KCN [Pmmn] by revPBE+D3 (remark: in the model cell's axes, which needn't be the real crystal's) => elastic modulus C<sub>11</sub> 24.4 GPa, elastic modulus C<sub>12</sub> 2.3 GPa, elastic modulus C<sub>13</sub> 17.7 GPa, elastic modulus C<sub>33</sub> 37.2 GPa, elastic modulus C<sub>44</sub> 2.3 GPa, elastic modulus C<sub>66</sub> 3.6 GPa